| Compound | Space group | System | Functional | Mean NN distance [angstrom] | Height difference between the highest and lowest nuclei in the film [angstrom] | Shortest interatomic distance d_min [angstrom] |
|---|---|---|---|---|---|---|
| SrAg2AlSe4(001) slab | I222, No. 23 | slab thickness = 3.9 Å | DFT-r2SCAN | 2.535 | 2.656 | 2.431 |
| LaIrAl2 | R3m | (11-20) surface, 6.5 Å film | DFT-r2SCAN | 2.583 | 4.670 | 2.466 |
| Rh2PtIn | I4/mmm | (100) surface, 4.0 Å film | DFT-r2SCAN | 2.654 | 2.698 | 2.614 |
| Y5Cu4Al(110) slab | P4/mmm, No. 123 | slab thickness = 7.3 Å | DFT-r2SCAN | 2.918 | 5.034 | 2.772 |
| HfW2TiO8 | Immm | (001) surface, 3.4 Å film | DFT-r2SCAN | 1.939 | 2.497 | 1.923 |
| Pd4Te(001) slab | P-42_1c, No. 114 | slab thickness = 11.5 Å | DFT-r2SCAN | 2.604 | 9.716 | 2.584 |
| marcasite-type platinum dibismuthide(010) slab | - | slab thickness = 10.2 Å | DFT-r2SCAN | 2.726 | 8.630 | 2.693 |
| TaNiGa(10-10) slab | P-62m, No. 189 | slab thickness = 10.9 Å | DFT-r2SCAN | 2.438 | 9.426 | 2.343 |